Simulation summary

Compound	Space group	Theory	Result
C17H13FN2OS	P-1, no. 2	r2SCAN+rVV10	formation enthalpy -0.12 eV atom⁻¹
Ba3AlSn2	Pnma, no. 62	r2SCAN	Al–Sn nearest-neighbor distance 2.78 angstrom; Ba–Al nearest-neighbor distance 3.43 angstrom; Ba–Sn nearest-neighbor distance 3.54 angstrom
LaPt2B	P6222, no. 180	r2SCAN	mean interband ε″ (800–2500 nm) 32
LaY2Mg3Ir2Pt	Amm2, no. 38	r2SCAN	real part of the dielectric function at 633 nm -3.1; imaginary relative permittivity (2nk) at 633 nm 20
KAlGeO4	P63	r2SCAN shifted to the HSE06 gap	photon energy at which the direct absorption coefficient reaches 1 μm⁻¹ 6.61 eV; calculated onset energy in excess of the band gap E_g 0.91 eV; photon energy at which the direct absorption coefficient reaches 10 μm⁻¹ 6.99 eV; optical absorption coefficient for vertical transitions at a wavelength of 589 nm 0.00 per μm; ideal PCE at 0.5 μm absorber thickness (direct transitions only) 0.0 %
Fr2Mg2S3	C2/m, no. 12	HSE06	calculated minimum direct band gap 3.15 eV; calculated E_gap with SO coupling 3.11 eV; calculated minimum direct band gap with spin-orbit coupling 3.13 eV
ScVPt2Sn2	Pmn21, no. 31	r2SCAN	elastic stiffness C44 61.4 GPa; elastic stiffness C55 58.9 GPa; elastic stiffness C66 44.8 GPa
BaCdSbI	R-3m, no. 166	HSE06	calculated energy gap 0.74 eV